DFT results

With vdW-DF3-opt2, we obtain for trigonal CaScCu2Si2 (space group P-3m1) a density of states within about 0.2 eV of the Fermi level of 0.424 states/eV per atom.
Calculations on FeNi3Al4 (space group P4/mmm) (+2.4% biaxial strain in the (100) plane, other dimensions held) with HSE yield a density of states within about 0.2 eV of the Fermi level of 0.263 states/eV per atom, an energy relative to the unstrained cell of 16.15 meV/atom and a mean in-plane stress, positive in tension of 8.642 GPa.
Calculations on AuPd (space group I41/amd) with WC yield a density of states within about 0.2 eV of the Fermi level of 0.728 states/eV per atom.
With optB86b-vdW, we obtain for monoclinic Ru2RhCo (space group P2/m) (remark: doubtful: the average over energy may be far from the value at the Fermi level itself, and can even change the other way) a density of states within about 0.2 eV of the Fermi level of 1.217 states/eV per atom.